Computed values

Crystal  Case  Method  Remark  Result
breaking of the Sn-O bond in a cluster model of SnO₂, Sn(OH)₃-OSn(OH)₃, on reaction with HF₂⁻ in the aqueous phase  no further explicit waters, etchant at 1 mol/L, a path on which the metal first binds the new group  ωB97M-V/C-PCM//B3LYP-D4  this method missed its lab check; includes the metal's uptake of water; the metal may hold too few waters; with so few waters the separated reactants lie too high, so the etchant seems too reactive; forms with a further bridge, which can be much lower, were left out  Gibbs energy of the third intermediate relative to the separated reactants (with the bond whole and a new group other than water on the metal, 25 °C) -104.3 kJ/mol; Gibbs energy of the fourth transition state relative to the separated reactants (Sn-O breaks, 25 °C) -66.4 kJ/mol
Si–N bond cleavage in the silicon nitride cluster model Si(OH)₂F-NHSiH₃ by HF with H₃PO₄ in aqueous solution  3 further explicit waters, etchant at 1 mol/L, its parts already together, associative path  ωB97M-V/C-PCM//B3LYP-D4  this method missed its lab check  Gibbs energy of the third intermediate relative to the separated reactants (adduct, 25 °C) -8.8 kJ/mol; Gibbs energy of the fourth transition state relative to the separated reactants (Si-N breaks, 25 °C) -3.5 kJ/mol; Gibbs energy of the product complex relative to the separated reactants (25 °C) -46.2 kJ/mol
HF-induced splitting of the Si–N bond in a water-solvated silicon nitride cluster (SiF₃-NHSiH₃)  6 further explicit waters, etchant at 1 mol/L, associative path  ωB97M-V/C-PCM//B3LYP-D4  this method missed its lab check  Gibbs energy of the third intermediate relative to the separated reactants (adduct, 25 °C) -46.7 kJ/mol; Gibbs energy of the fourth transition state relative to the separated reactants (Si-N breaks and H transfer, 25 °C) -1.7 kJ/mol; Gibbs energy of the product complex relative to the separated reactants (25 °C) -53.8 kJ/mol